Relaxed structures from a DFT study of one Ar atom in amorphous As2Se3

They can include metastable forms, forms that only their symmetry keeps from distorting, and reference structures, such as a clean host or a free molecule. Many lattices were held, and may come from another functional. Learned potentials proposed many of the starting structures, and made any amorphous part.

A cell of the film with one added Ar (1 Ar, 42 As and 63 Se atoms), relaxed in r2SCAN+rVV10:
106
Lattice="14.9012 -0.2211 -0.0206 -0.2177 14.3998 -0.0265 -0.032 -0.0269 14.0221" pbc="T T T"
As 11.011 9.762 0.115
Se 1.754 12.012 0.173
As 5.682 6.137 0.422
As 12.364 3.552 0.518
As 4.635 1.232 0.692
As 2.1 4.169 0.881
As 1.117 0.556 1.023
As 9.385 5.342 1.197
Se 1.306 6.434 1.402
Se 13.59 11.918 1.741
Se 6.362 10.677 1.843
Se 0.576 2.773 2.081
Se 4.136 3.754 2.239
Se 8.351 2.471 2.345
Se 9.54 7.504 2.287
As 3.999 10.449 2.363
As 8.717 12.603 2.428
Se 10.849 13.836 2.675
Se 3.454 0.051 2.763
As -0.146 10.265 2.805
As 7.207 7.481 2.876
As 6.678 0.916 3.026
Se 12.656 8.919 3.051
As 10.529 2.716 3.431
As 13.252 6.585 3.437
Se 4.097 8.273 3.419
Se 0.751 6.905 3.642
Se 9.356 10.663 3.764
As 3.41 2.113 3.949
As 7.13 9.755 3.931
Se 14.735 0.129 4.203
Se 7.448 13.53 4.235
Se 13.554 3.499 4.428
Se 3.829 11.5 4.54
Se 10.827 0.658 4.691
Se 5.638 1.94 4.943
As 7.351 5.996 4.931
As 13.18 12.631 4.91
Se 0.16 11.326 4.958
Se 10.021 4.269 5.187
As 4.231 9.367 5.619
Se 5.095 6.26 5.695
As 13.796 1.56 5.847
Se 12.808 6.719 5.8
As 12.258 4.433 6.196
Se 8.694 7.594 6.23
Se 1.951 9.073 6.389
Se 11.841 9.882 6.576
Se 1.118 2.316 6.801
Se 1.989 5.464 7.017
Se 2.365 13.474 6.987
As 8.529 1.01 7.127
As 4.978 4.208 7.066
Se 13.162 13.231 7.264
Se 5.676 11.834 7.531
Se 9.113 13.13 7.467
Se 7.336 4.023 7.576
As 13.586 10.891 7.912
As 7.191 8.227 8.016
Se 10.395 2.186 8.081
As 0.425 4.099 8.26
As 2.178 7.565 8.263
As 1.25 0.135 8.705
As 10.91 9.111 8.668
Se 8.639 10.035 8.709
As 3.896 12.825 8.732
Se 14.756 7.587 8.829
Se 6.976 0.801 8.992
As 7.351 12.852 9.047
Ar 10.973 5.699 9.079
Se 4.557 5.062 9.271
Se 3.015 1.6 9.597
As 2.597 10.874 9.551
As 6.863 4.723 9.879
Se 12.153 10.783 9.881
Se 13.218 1.232 10.023
Se 7.765 6.966 9.994
As 10.821 0.903 10.084
Se 0.87 12.402 10.238
Se 1.473 3.218 10.294
As 12.922 3.516 10.806
As 0.339 8.739 11.052
As 10.522 2.975 11.489
Se 4.065 10.84 11.51
As 4.032 7.516 11.692
As 9.299 12.065 11.749
Se 13.193 7.531 11.795
As 6.41 -0.045 11.996
Se 1.683 6.955 11.994
Se 9.925 8.796 12.196
Se 4.562 5.253 12.395
As 3.003 12.882 12.382
Se 8.075 10.164 12.664
Se 6.205 2.141 12.779
Se 14.076 3.573 12.891
Se 8.352 13.943 12.947
Se 14.211 -0.03 13.315
Se 2.582 1.41 13.365
Se 7.785 5.669 13.419
As 14.29 12 13.411
Se 11.116 12.102 13.377
Se 10.926 1.857 13.551
Se 11.218 5.518 13.719
Se 4.976 8.372 13.76
Se 13.13 8.575 13.909
Se 4.968 13.197 13.892

A cell of the film with one added Ar (1 Ar, 42 As and 63 Se atoms), relaxed in r2SCAN+rVV10:
106
Lattice="14.9012 -0.2211 -0.0206 -0.2177 14.3998 -0.0265 -0.032 -0.0269 14.0221" pbc="T T T"
As 10.864 9.743 0.177
As 12.117 3.884 0.29
As 5.491 6.108 0.283
Se 1.694 12.193 0.325
As 8.922 5.362 0.52
As 4.542 1.386 0.69
As 1.845 4.273 0.932
As 0.985 0.676 1.087
Se 1.093 6.541 1.534
Se 6.206 10.672 1.818
Se 13.516 11.87 1.809
Se 9.413 7.28 1.964
Se 0.297 2.867 2.094
Se 8.555 2.409 2.332
Se 3.923 3.916 2.253
As 8.617 12.614 2.388
As 3.888 10.511 2.539
As 7.111 7.434 2.647
Se 3.46 0.179 2.736
Se 10.817 13.699 2.709
As 14.715 9.99 2.793
As 6.707 1.052 2.972
Se 12.593 8.889 3.073
As 10.733 2.525 3.474
Se 3.997 8.3 3.52
As 13.176 6.581 3.618
Se 9.267 10.649 3.662
Se 0.665 6.946 3.815
As 7.086 9.648 3.823
As 3.373 2.228 3.958
Se 7.335 13.588 4.177
Se 14.864 0.184 4.298
As 7.381 5.892 4.614
Se 13.599 3.52 4.655
Se 4.026 11.503 4.738
Se 10.885 0.469 4.776
Se 5.625 2.103 4.875
Se 0.296 11.333 4.909
Se 10.101 4.215 5.041
As 13.329 12.669 4.968
Se 5.205 6.173 5.579
Se 8.89 7.503 5.722
As 4.353 9.318 5.732
As 13.939 1.558 6.006
Se 12.76 6.713 5.992
As 12.158 4.425 6.339
Se 12.289 9.857 6.495
Se 2.078 9.187 6.611
Se 1.273 2.38 6.898
As 8.535 0.793 7.052
As 5.088 4.26 7.143
Se 2.467 13.481 7.133
Se 2.152 5.575 7.155
Se 7.449 3.712 7.259
Se 13.335 13.243 7.335
Se 9.113 12.906 7.405
Se 5.652 11.613 7.755
As 7.822 7.719 7.851
Se 10.4 2.022 7.988
As 13.88 10.936 7.965
As 0.588 4.171 8.349
As 2.206 7.642 8.458
As 11.306 8.963 8.525
Se 9.008 9.73 8.475
As 1.38 0.243 8.8
Se 14.737 7.582 8.871
As 3.935 12.756 8.913
Se 7.029 0.619 8.968
As 7.441 12.694 9.092
Se 5.238 5.311 9.296
Se 9.024 6.291 9.383
As 7.486 4.424 9.581
Se 3.17 1.675 9.706
Se 12.338 10.714 9.83
As 2.527 10.906 9.778
Se 13.293 1.429 9.941
As 10.972 0.771 9.982
Ar 6.024 8.758 10.263
Se 1.646 3.322 10.385
Se 0.862 12.532 10.382
As 12.696 3.684 10.657
As 0.053 8.765 11.121
As 10.387 2.823 11.338
Se 12.853 7.581 11.758
Se 3.948 10.924 11.767
As 9.307 12.162 11.846
As 3.484 7.362 11.876
As 6.389 0.052 12.021
Se 1.165 6.915 12.225
Se 9.841 8.943 12.161
As 2.94 13.017 12.504
Se 4.021 5.122 12.566
Se 6.12 2.261 12.666
Se 13.879 3.783 12.737
Se 8.004 10.312 12.717
Se 7.419 6.234 12.888
Se 8.351 14.078 12.972
Se 10.809 5.55 13.119
Se 14.067 0.005 13.434
Se 2.445 1.538 13.417
Se 10.862 1.955 13.509
As 14.253 12.045 13.501
Se 11.073 12.124 13.53
Se 4.524 8.28 13.892
Se 12.926 8.465 13.96
Se 4.934 13.375 13.983

A cell of the film with one added Ar (1 Ar, 42 As and 63 Se atoms), relaxed in r2SCAN+rVV10:
106
Lattice="14.9012 -0.2211 -0.0206 -0.2177 14.3998 -0.0265 -0.032 -0.0269 14.0221" pbc="T T T"
Se 4.984 13.444 0.035
As 10.976 9.828 0.117
As 12.345 3.622 0.365
As 5.68 6.227 0.395
Se 1.757 12.187 0.394
As 4.604 1.484 0.618
As 1.801 4.375 0.703
As 1.083 0.749 1.133
As 9.264 5.398 1.177
Se 1.024 6.619 1.352
Se 13.525 11.844 1.832
Se 8.858 2.041 1.886
Se 3.922 4.128 1.918
Se 6.24 10.709 1.879
Se 0.426 2.963 2.063
Se 9.48 7.594 2.218
As 3.895 10.486 2.492
As 8.618 12.636 2.45
As 6.814 1.121 2.676
As 7.154 7.534 2.816
As 14.678 9.928 2.816
Se 10.879 13.597 2.805
Se 3.601 0.482 2.878
Se 12.532 8.901 3.094
As 10.787 2.459 3.34
As 13.066 6.55 3.469
Se 3.978 8.277 3.47
Se 0.568 6.85 3.656
As 3.672 2.646 3.843
Se 9.207 10.742 3.845
As 7.022 9.758 3.952
Se 6.13 2.927 4.096
Se 7.306 13.737 4.126
Se 14.782 0.095 4.265
Se 13.605 3.466 4.683
Se 3.912 11.488 4.696
Se 10.858 0.493 4.768
As 7.377 6.027 4.833
Se 9.988 4.135 4.851
As 13.258 12.566 4.947
Se 0.204 11.208 4.977
Se 5.1 6.159 5.578
As 4.268 9.303 5.692
Se 12.614 6.649 5.836
As 13.879 1.455 5.997
Se 8.654 7.707 6.085
As 12.025 4.372 6.218
Ar 5.028 0.539 6.285
Se 2.009 9.063 6.563
Se 12.023 9.772 6.584
Se 1.233 2.165 6.857
Se 2.055 5.433 7.027
As 8.456 0.855 7.112
As 5.005 4.179 7.059
Se 2.133 13.128 7.206
Se 13.184 13.15 7.317
Se 7.382 3.836 7.404
Se 9.028 12.954 7.404
Se 5.582 11.55 7.797
Se 10.344 2.084 7.957
As 13.696 10.828 7.955
As 7.405 8.011 8.128
As 0.564 3.977 8.274
As 2.189 7.47 8.366
As 11.075 8.925 8.65
Se 8.82 9.861 8.754
As 1.223 0.013 8.9
Se 14.742 7.467 8.863
As 3.821 12.691 8.89
Se 7.05 0.648 9.108
As 7.386 12.698 9.107
Se 4.842 5.174 9.235
Se 3.091 1.424 9.687
As 7.118 4.519 9.729
Se 8.395 6.571 9.776
Se 12.235 10.63 9.898
As 2.548 10.835 9.882
As 10.842 0.903 10.003
Se 13.211 1.375 9.959
Se 1.64 3.164 10.311
Se 0.825 12.399 10.533
As 12.76 3.675 10.624
As 0.23 8.697 11.068
As 10.427 2.981 11.377
As 3.946 7.556 11.719
As 9.296 12.089 11.707
Se 13.095 7.491 11.84
Se 4.06 10.927 11.79
As 6.395 -0.034 12.029
Se 1.61 6.963 12.061
Se 9.901 8.816 12.224
Se 4.529 5.312 12.396
Se 6.209 2.204 12.638
Se 8.05 10.204 12.624
As 2.987 13.007 12.563
Se 13.982 3.805 12.671
Se 8.356 13.951 12.935
Se 7.751 5.771 13.346
Se 11.134 12.135 13.308
Se 2.478 1.518 13.37
Se 11.042 1.835 13.363
Se 14.13 0.035 13.543
Se 11.054 5.513 13.627
As 14.333 12.068 13.558
Se 4.908 8.447 13.753
Se 13.057 8.576 13.926

A cell of the film with one added Ar (1 Ar, 42 As and 63 Se atoms), relaxed in r2SCAN+rVV10:
106
Lattice="14.9012 -0.2211 -0.0206 -0.2177 14.3998 -0.0265 -0.032 -0.0269 14.0221" pbc="T T T"
As 12.129 3.841 0.134
Se 4.988 13.523 0.079
As 5.597 6.162 0.242
As 10.87 9.711 0.192
As 8.842 5.385 0.373
Se 1.754 12.219 0.499
As 4.535 1.542 0.616
As 1.617 4.348 0.725
As 0.992 0.756 1.188
Se 0.888 6.598 1.404
Se 6.196 10.64 1.814
Se 3.776 4.177 1.898
Se 13.505 11.736 1.894
Se 8.984 2.283 2.037
Se 9.487 7.156 1.965
Se 0.208 2.943 2.062
As 8.599 12.643 2.331
As 6.906 1.257 2.626
As 7.214 7.399 2.716
As 3.908 10.511 2.652
Se 10.86 13.608 2.68
Se 3.647 0.561 2.85
As 14.69 9.823 2.84
Se 12.54 8.783 3.109
As 10.937 2.474 3.484
As 13.084 6.459 3.627
Se 3.989 8.267 3.551
Se 0.585 6.806 3.735
Se 9.248 10.738 3.677
As 7.108 9.656 3.826
As 3.671 2.725 3.852
Se 7.287 13.786 4.007
Se 6.113 3.012 4.079
Se 0.021 0.313 4.321
Se 10.941 0.377 4.743
As 7.489 5.983 4.781
Se 13.717 3.467 4.854
Se 4.178 11.434 4.869
As 13.38 12.566 4.928
Se 0.289 11.155 4.964
Se 10.128 4.07 5.058
Se 5.181 6.044 5.514
As 4.444 9.199 5.778
Se 8.679 7.78 5.94
Se 12.7 6.625 6.007
As 14.031 1.408 6.081
Ar 5.065 0.537 6.262
As 12.148 4.335 6.428
Se 12.185 9.773 6.567
Se 2.182 9.103 6.703
Se 1.388 2.142 6.915
As 8.524 0.695 7.03
Se 2.155 5.468 7.103
As 5.108 4.223 7.19
Se 7.462 3.642 7.344
Se 9.034 12.769 7.279
Se 2.255 13.059 7.287
Se 13.311 13.131 7.308
Se 10.456 1.863 7.893
As 13.863 10.829 7.94
Se 5.624 11.331 8.003
As 7.734 7.794 8.165
As 0.715 3.95 8.334
As 2.209 7.477 8.482
As 11.284 8.932 8.652
Se 8.996 9.749 8.78
As 1.348 -0.014 8.948
Se 14.733 7.508 8.851
As 3.901 12.596 9.009
Se 7.144 0.503 9.05
As 7.518 12.568 9.102
Se 5.275 5.403 9.274
Se 9.07 6.238 9.409
As 7.465 4.419 9.651
Se 3.226 1.364 9.765
As 10.979 0.637 9.914
Se 13.303 1.272 9.932
Se 12.398 10.674 9.886
As 2.565 10.793 10.019
Se 1.801 3.137 10.365
As 12.682 3.569 10.469
Se 0.856 12.399 10.599
As 0.08 8.709 11.091
As 10.388 2.72 11.204
Se 12.904 7.51 11.778
As 9.315 12.117 11.838
As 3.62 7.388 11.852
As 6.394 0.012 12.03
Se 4.038 10.898 11.959
Se 1.292 6.876 12.123
Se 9.913 8.92 12.145
Se 6.134 2.261 12.498
Se 13.861 3.846 12.536
Se 4.08 5.137 12.587
Se 7.997 10.214 12.597
As 2.984 13.01 12.645
Se 7.455 6.509 12.799
Se 10.751 5.467 12.988
Se 8.361 14.034 12.968
Se 10.98 1.856 13.336
Se 2.384 1.518 13.409
Se 11.066 12.083 13.543
As 14.341 12.009 13.643
Se 14.039 -0.038 13.653
Se 4.505 8.286 13.931
Se 12.919 8.408 13.969

A cell of the film with one added Ar (1 Ar, 42 As and 63 Se atoms), relaxed in r2SCAN+rVV10:
106
Lattice="14.9012 -0.2211 -0.0206 -0.2177 14.3998 -0.0265 -0.032 -0.0269 14.0221" pbc="T T T"
Se 4.944 13.433 -0.023
As 5.575 5.937 0.114
As 10.91 9.685 0.183
As 8.946 5.256 0.324
As 12.212 3.951 0.364
Se 1.663 12.215 0.362
As 4.486 1.411 0.691
As 1.845 4.301 0.893
As 0.95 0.694 1.075
Se 1.111 6.571 1.506
Se 6.004 10.755 1.608
Se 13.484 11.856 1.835
Se 9.402 7.091 1.872
Se 0.307 2.902 2.086
Se 3.925 3.923 2.205
As 8.532 12.763 2.195
Se 8.495 2.545 2.382
As 7.111 7.296 2.531
Se 10.775 13.747 2.643
Se 3.397 0.214 2.73
As 3.812 10.683 2.684
As 14.689 9.974 2.817
As 6.674 1.126 2.958
Se 9.23 10.596 3.019
Se 12.575 8.866 3.093
As 7.049 9.62 3.432
As 10.695 2.59 3.488
Se 4.005 8.412 3.52
As 13.172 6.565 3.625
Se 0.668 6.933 3.789
As 3.312 2.281 3.93
Se 7.298 13.627 4.096
Se 14.862 0.181 4.302
Se 10.82 0.493 4.718
Se 13.593 3.518 4.662
As 7.368 5.953 4.657
Se 5.541 2.083 4.883
Se 4.268 11.556 4.891
As 13.32 12.665 4.944
Se 0.267 11.3 4.95
Se 10.117 4.266 5.096
Se 5.12 6.118 5.492
Se 8.708 7.634 5.837
As 4.501 9.304 5.754
As 13.923 1.551 6.008
Se 12.78 6.72 6
Ar 7.926 11.032 6.019
As 12.186 4.434 6.371
Se 12.06 9.88 6.561
Se 2.236 9.247 6.655
Se 1.254 2.355 6.903
Se 7.425 3.63 7.123
As 5.074 4.241 7.111
Se 2.153 5.581 7.096
As 8.561 0.719 7.228
Se 2.457 13.439 7.209
Se 13.238 13.246 7.315
As 13.754 10.928 7.931
Se 10.328 2.099 8.136
As 7.788 7.631 8.08
Se 5.582 11.463 8.099
Se 9.258 13.029 8.072
As 0.581 4.186 8.307
As 2.25 7.618 8.434
As 11.271 8.935 8.655
As 1.331 0.211 8.844
Se -0.118 7.867 8.825
Se 6.801 0.659 8.928
Se 8.949 9.59 8.865
As 3.854 12.742 9.061
Se 5.366 5.276 9.262
Se 9.156 6.08 9.31
As 7.281 12.794 9.378
As 7.564 4.253 9.474
Se 3.117 1.67 9.72
Se 13.37 1.622 9.914
Se 12.321 10.728 9.888
As 2.445 10.891 9.86
As 11.085 0.867 10.09
Se 1.653 3.384 10.355
Se 0.783 12.541 10.446
As 12.759 3.831 10.749
As 0.14 8.802 11.064
As 10.474 2.914 11.43
Se 12.969 7.578 11.725
As 3.656 7.347 11.771
Se 3.904 10.851 11.822
As 9.253 12.08 11.857
As 6.342 0.125 12.033
Se 1.312 6.953 12.099
Se 9.885 8.911 12.151
Se 4.03 5.055 12.422
As 2.936 12.988 12.532
Se 7.481 6.196 12.695
Se 7.959 10.167 12.661
Se 6.171 2.314 12.758
Se 13.974 3.789 12.811
Se 8.354 14.11 12.855
Se 10.944 5.597 13.124
Se 14.001 -0.004 13.45
Se 2.395 1.529 13.382
As 14.226 12.046 13.524
Se 10.919 2.029 13.596
Se 10.976 12.084 13.584
Se 4.607 8.124 13.872
Se 13.024 8.516 13.892

A cell of the film (42 As and 63 Se atoms), relaxed in r2SCAN+rVV10:
105
Lattice="14.9012 -0.2211 -0.0206 -0.2177 14.3998 -0.0265 -0.032 -0.0269 14.0221" pbc="T T T"
As 10.964 9.755 0.146
Se 1.726 12.057 0.185
As 12.326 3.638 0.449
As 5.597 6.118 0.457
As 4.609 1.248 0.676
As 2.038 4.204 0.885
As 1.071 0.585 0.992
As 9.338 5.343 1.185
Se 1.246 6.468 1.426
Se 13.577 11.957 1.742
Se 6.321 10.702 1.847
Se 0.49 2.804 2.041
Se 9.486 7.52 2.25
Se 4.063 3.774 2.257
Se 8.372 2.447 2.354
As 3.965 10.512 2.413
As 8.693 12.604 2.453
Se 3.415 0.051 2.724
Se 10.84 13.801 2.735
As 7.151 7.494 2.825
As 14.732 10.073 2.776
As 6.663 0.924 3.023
Se 12.618 8.972 3.064
As 10.56 2.665 3.442
Se 4.034 8.314 3.426
As 13.182 6.631 3.469
Se 0.684 6.923 3.668
Se 9.31 10.654 3.78
As 3.357 2.101 3.933
As 7.084 9.745 3.926
Se 14.741 0.174 4.247
Se 7.41 13.536 4.249
Se 13.557 3.528 4.532
Se 3.881 11.521 4.611
Se 10.824 0.63 4.751
As 7.323 5.974 4.842
Se 5.582 1.94 4.926
Se 0.208 11.367 4.932
As 13.215 12.661 4.962
Se 10.027 4.303 5.11
Se 5.06 6.196 5.582
As 4.239 9.355 5.644
Se 12.772 6.754 5.841
As 13.821 1.58 5.926
Se 8.661 7.622 6.09
As 12.19 4.478 6.246
Se 1.959 9.115 6.444
Se 11.973 9.886 6.546
Se 1.16 2.347 6.842
Se 2.425 13.485 7.028
As 8.505 0.921 7.1
As 4.927 4.225 7.061
Se 2.013 5.516 7.051
Se 13.235 13.236 7.324
Se 7.304 3.867 7.41
Se 9.149 13.064 7.476
Se 5.692 11.692 7.626
As 13.684 10.887 7.931
Se 10.319 2.204 8.042
As 7.388 8.018 8.105
As 0.489 4.122 8.319
As 2.184 7.604 8.314
As 11.07 8.977 8.6
As 1.323 0.179 8.733
Se 8.802 9.877 8.714
As 3.931 12.774 8.782
Se 14.756 7.597 8.87
Se 6.961 0.697 8.975
As 7.398 12.772 9.068
Se 4.782 5.234 9.239
Se 3.107 1.638 9.608
As 2.583 10.862 9.603
As 7.048 4.552 9.736
Se 8.335 6.596 9.796
Se 13.23 1.455 9.933
Se 12.232 10.669 9.873
As 10.868 0.945 10.03
Se 1.587 3.266 10.329
Se 0.886 12.431 10.268
As 12.774 3.707 10.747
As 0.301 8.742 11.106
As 10.435 2.983 11.459
Se 4.048 10.842 11.565
As 3.982 7.511 11.732
As 9.308 12.053 11.728
Se 13.156 7.526 11.841
As 6.396 -0.054 11.989
Se 1.638 6.947 12.037
Se 9.9 8.781 12.221
Se 4.542 5.248 12.393
As 2.991 12.902 12.393
Se 8.049 10.165 12.626
Se 6.203 2.136 12.759
Se 14.006 3.688 12.796
Se 8.357 13.942 12.907
Se 14.176 -0.024 13.271
Se 2.555 1.437 13.349
Se 7.688 5.631 13.447
As 14.264 12.009 13.406
Se 11.097 12.086 13.386
Se 10.923 1.889 13.518
Se 11.1 5.544 13.628
Se 4.923 8.364 13.797
Se 4.956 13.222 13.912
Se 13.083 8.561 13.964

A cell of the film with one added Ar (1 Ar, 42 As and 63 Se atoms), relaxed in r2SCAN+rVV10:
106
Lattice="14.4986 0.0658 0.3982 0.066 14.5726 -0.5141 0.3982 -0.5143 14.3585" pbc="T T T"
Se 4.474 5.584 0.249
Se 7.617 3.282 0.533
As 11.939 3.51 0.455
Se 8.599 13.633 0.54
As 1.002 13.912 0.552
Se 12.498 7.026 0.921
As 0.096 5.879 1.031
As 8.895 8.648 1.349
Se 3.276 14.101 1.311
Se 0.338 11.72 1.445
Se 10.903 1.636 1.564
Se 2.76 3.343 1.601
Se 13.911 3.622 1.838
Se 10.202 10.575 1.772
Se 3.937 10.33 1.875
As 4.988 4.198 2.119
As 7.104 12.861 2.254
As 8.885 2.545 2.505
As 9.677 4.932 2.659
As 3.51 8.058 2.689
Se 1.16 8.571 2.85
Se 6.897 8.583 2.853
Se 5.97 0.41 3.193
Se 11.583 13.298 3.269
Se 0.179 6.493 3.366
As 5.438 10.515 3.732
Se 10.25 7.953 3.791
Se 7.637 5.281 3.899
As 13.862 12.675 3.869
As 2.241 -0.026 3.968
As 2.235 3.715 3.959
Se 4.111 5.213 4.218
Se 11.304 4.712 4.404
Se 8.284 13.097 4.357
As 8.15 7.557 4.715
Se 3.6 12.997 4.743
As 11.219 2.344 4.821
Se 3.44 1.816 4.945
Se 13.615 1.787 4.862
Se 4.328 8.745 4.921
Se 13.138 10.607 4.86
As 10.945 11.68 4.975
As 1.676 11.761 5.542
As 6.537 0.13 5.601
Se 7.669 2.243 5.766
Se 7.63 10.432 6.463
Se 11.155 13.33 6.771
Se 2.423 6.651 6.921
As 1.976 4.304 7.021
Se 0.71 13.405 7.077
Se 11.238 2.535 7.238
As 5.998 11.989 7.215
As 13.599 2.104 7.254
Se 10.988 6.69 7.332
Se 2.901 10.724 7.347
Se 14.074 4.481 7.484
Se 14.114 8.713 7.675
Se 8.046 4.855 7.792
Se 10.746 9.937 7.845
Se 7.561 13.733 7.976
As 8.046 2.459 8.153
Se 3.792 -0.083 8.346
As 7.782 8.915 8.394
As 12.071 11.861 8.443
As 0.847 7.143 8.679
As 2.384 12.743 8.698
Se 5.385 8.669 8.78
As 12.077 8.214 8.872
As 10.054 5.279 9.042
Se 5.869 2.496 9.158
Se 2.624 4.051 9.359
As 5.532 10.939 9.516
As 5.709 0.177 9.824
Se 2.19 8.609 10.053
Se 7.829 10.596 10.122
Ar 11.415 1.54 10.278
As 0.711 3.038 10.324
Se 10.94 12.59 10.443
Se 9.2 7.017 10.563
Se 14.251 10.948 10.671
Se 1.56 0.828 10.953
Se 4.835 5.789 11.014
As 13.159 13.023 11.349
Se 8.635 3.812 11.61
As 2.794 6.894 11.685
As 4.093 13.572 11.705
Se 12.089 5.107 11.811
Se 8.292 0.286 12.191
As 6.06 7.552 12.151
Se 1.313 3.866 12.507
As 9.825 5.72 12.5
Se 11.996 8.747 12.589
Se 1.985 12.714 12.67
Se 5.953 12.449 12.78
As 13.387 6.805 12.933
As 13.988 10.138 12.935
Se 3.988 8.53 13.001
Se 4.609 1.169 13.05
As 9.509 2.154 13.117
Se 13.149 1.414 13.168
As 1.005 1.547 13.225
Se 12.99 12.232 13.635
As 6.649 0.088 13.996
Se 7.992 9.474 13.996
As 9.852 10.991 13.994
Se 6.865 6.274 14.068

A cell of the film with one added Ar (1 Ar, 42 As and 63 Se atoms), relaxed in r2SCAN+rVV10:
106
Lattice="14.4986 0.0658 0.3982 0.066 14.5726 -0.5141 0.3982 -0.5143 14.3585" pbc="T T T"
Se 4.415 5.469 0.124
As 11.835 3.503 0.414
As 1.022 13.915 0.523
Se 7.774 3.238 0.592
Se 8.537 13.607 0.588
Se 12.442 7.114 0.963
Se 0.336 11.706 1.343
Se 3.301 14.068 1.293
As 14.527 5.984 1.385
As 8.787 8.548 1.359
Se 2.641 3.232 1.505
Se 11.047 1.571 1.627
Se 13.806 3.672 1.775
Se 3.956 10.309 1.821
Se 10.07 10.479 1.872
As 4.88 4.059 1.987
As 6.984 12.892 2.272
As 8.989 2.389 2.556
As 3.448 8.052 2.625
Se 1.103 8.579 2.768
As 9.768 4.767 2.881
Se 6.819 8.409 2.892
Se 11.52 13.174 3.129
Se 5.965 0.475 3.268
Se 0.154 6.498 3.329
As 5.446 10.425 3.692
Se 10.212 7.833 3.841
As 13.815 12.626 3.765
As 2.229 -0.102 3.942
As 2.122 3.68 3.854
Se 7.64 5.134 3.935
Se 4.026 5.143 4.043
Se 8.19 12.973 4.371
Se 11.3 4.524 4.721
Se 3.663 12.973 4.7
As 8.125 7.42 4.756
Se 13.13 10.551 4.776
Se 3.293 1.81 4.946
Se 4.219 8.736 4.88
As 10.928 11.609 4.909
Se 13.673 1.653 5.003
As 11.269 2.164 5.166
As 1.747 11.712 5.484
As 6.563 0.092 5.671
Se 7.84 2.121 5.837
Se 7.551 10.324 6.525
Se 11.171 13.363 6.587
Se 2.199 6.891 6.815
As 1.998 4.517 6.886
Se 0.754 13.407 6.952
Ar 5.432 5.672 7.175
As 5.964 11.936 7.241
As 13.877 2.112 7.356
Se 14.114 4.526 7.413
Se 11.031 6.833 7.44
Se 2.904 10.726 7.354
Se 11.498 2.356 7.611
Se 8.47 4.657 7.757
Se 14.018 8.948 7.803
Se 7.58 13.658 7.961
Se 10.662 10.158 8.106
As 8.242 2.294 8.22
Se 3.827 -0.06 8.324
As 12.17 12.061 8.336
As 7.725 8.903 8.52
As 2.368 12.782 8.644
As 0.748 7.28 8.69
Se 5.322 8.689 8.913
As 12.01 8.393 9.022
As 10.329 5.27 9.125
Se 6.032 2.46 9.174
Se 2.72 4.119 9.195
As 5.477 10.975 9.579
As 5.755 0.151 9.812
Se 2.16 8.664 10.083
Se 11.292 13.475 10.082
As 0.789 3.17 10.199
Se 7.769 10.634 10.192
Se 9.222 6.895 10.632
Se 14.082 11.078 10.614
Se 1.588 0.941 10.835
Se 4.828 5.784 10.971
As 13.365 13.3 11.357
Se 8.868 3.688 11.628
As 2.795 6.904 11.653
As 4.06 13.61 11.664
Se 12.235 5.233 11.862
Se 8.262 0.21 12.202
As 6.08 7.496 12.15
Se 1.344 3.941 12.42
As 9.934 5.649 12.565
Se 1.952 12.754 12.616
Se 11.913 8.869 12.664
Se 5.868 12.473 12.806
Se 13.035 1.597 12.93
As 13.852 10.356 12.92
Se 4.595 1.205 13.008
As 13.394 6.998 13.012
Se 4.012 8.494 12.998
As 0.9 1.63 13.073
As 9.593 1.984 13.16
Se 12.798 12.432 13.562
As 6.605 0.101 13.996
Se 6.842 6.129 14.025
Se 7.891 9.428 14.072
As 9.764 10.939 14.095
